Computed values

With MACE-MPA-0 (machine-learned potential), we obtain for NaKIn2O2 (Cm) a minimum optical phonon frequency ω_min at the Γ point (imaginary modes negative) of 59.19 cm-1. With DFT-PBEsol, we obtain for LiTaOsSn (F-43m) a minimum optical phonon frequency ω_min at the Γ point (imaginary modes negative) of 153.2 cm-1, an average high-frequency dielectric constant of 21.55, a n∞ (orientational average) of 4.642 and a refractive index difference ne − no of 0.000. Calculations on IrNiSi (P4/nmm) with DFT-PBEsol yield a minimum optical phonon frequency ω_min at the Γ point (imaginary modes negative) of 82.77 cm-1. With SOGGA, we obtain for VTaMnGe (F-43m, No. 216) a minimum optical phonon frequency ω_min at the Γ point (imaginary modes negative) of 163.6 cm-1. With PET-OMAD-S (machine-learned potential), we obtain for Ta9Nb2 (C2/m, No. 12) a minimum optical phonon frequency ω_min at the Γ point (imaginary modes negative) of 55.82 cm-1. Calculations on Cr6SnPb (Pm-3, No. 200) with MACE-MPA-0 (machine-learned potential) yield a minimum optical phonon frequency ω_min at the Γ point (imaginary modes negative) of 61.89 cm-1. With DFT (LDA), we obtain for FeNiAl2 (P4/mmm, No. 123) (remark: doubtful: differences from other cells or methods may come from unequal k-meshes, smearings or other settings) a minimum optical phonon frequency ω_min at the Γ point (imaginary modes negative) of 202.4 cm-1. Calculations on HfNb3Si2C6 (P3m1, No. 156) with PET-MAD-S 1.6 (machine-learned potential) yield a minimum optical phonon frequency ω_min at the Γ point (imaginary modes negative) of 65.18 cm-1. With DFT-HSE06, we obtain for KTiTe2 (R3m, No. 160) a minimum optical phonon frequency ω_min at the Γ point (imaginary modes negative) of 60.69 cm-1. Calculations on MnPb3S2Te2 (R-3m, No. 166) with PET-OMat-S (machine-learned potential) yield a minimum optical phonon frequency ω_min at the Γ point (imaginary modes negative) of -31.34 cm-1. Calculations on ZrFe2Pd9 (P4/mmm, No. 123) with PET-OMat-S (machine-learned potential) yield a minimum optical phonon frequency ω_min at the Γ point (imaginary modes negative) of 76.37 cm-1. With MACE-MPA-0 (machine-learned potential), we obtain for Nb2Mo2Cr6CoNi (P2/m, No. 10) a minimum optical phonon frequency ω_min at the Γ point (imaginary modes negative) of -32.48 cm-1. Calculations on Ba2InSbP (P21/m) with PET-OMat-S (machine-learned potential) yield a minimum optical phonon frequency ω_min at the Γ point (imaginary modes negative) of 25.21 cm-1. With DFT-PBEsol, we obtain for Rb2NaBi (P6_3/mmc, No. 194) a minimum optical phonon frequency ω_min at the Γ point (imaginary modes negative) of 28.67 cm-1. Calculations on WTiPt2 (Cmmm, No. 65) with EAM (force field) yield a minimum optical phonon frequency ω_min at the Γ point (imaginary modes negative) of 51.86 cm-1. Calculations on La2Ru2GaSi (P4mm, No. 99) with PET-OMat-S (machine-learned potential) yield a minimum optical phonon frequency ω_min at the Γ point (imaginary modes negative) of 80.72 cm-1. Calculations on BaInAlO4 (I4mm, No. 107) with SevenNet-l3i5 (machine-learned potential) yield a minimum optical phonon frequency ω_min at the Γ point (imaginary modes negative) of -138.9 cm-1. With PET-MAD-S 1.6 (machine-learned potential), we obtain for Y3Te2S2 (C2/m, No. 12) a minimum optical phonon frequency ω_min at the Γ point (imaginary modes negative) of 69.80 cm-1. Calculations on ordered Cs0.5K2.5As (P3m1, No. 156) with DFT-PBEsol yield a minimum optical phonon frequency ω_min at the Γ point (imaginary modes negative) of 39.08 cm-1. With SevenNet-0 (machine-learned potential), we obtain for LuNi4Cu3O12 (Im-3, No. 204) a minimum optical phonon frequency ω_min at the Γ point (imaginary modes negative) of 81.07 cm-1. Calculations on Cd2Zn3S2Te3 (R3m, No. 160) with Stillinger-Weber (force field) yield a minimum optical phonon frequency ω_min at the Γ point (imaginary modes negative) of 36.53 cm-1. Calculations on C18H10F3NO6S4 (P-1, No. 2) (under 3 GPa) with rVV10 yield a minimum optical phonon frequency ω_min at the Γ point (imaginary modes negative) of 32.13 cm-1. Calculations on Zr4SnS7Se3 (P3m1, No. 156) with PET-OMAD-S+D3(BJ) (machine-learned potential) yield a minimum optical phonon frequency ω_min at the Γ point (imaginary modes negative) of 20.95 cm-1. Calculations on Pd5RhCo10 (C222, No. 21) with PET-OMat-S (machine-learned potential) yield a minimum optical phonon frequency ω_min at the Γ point (imaginary modes negative) of 60.21 cm-1.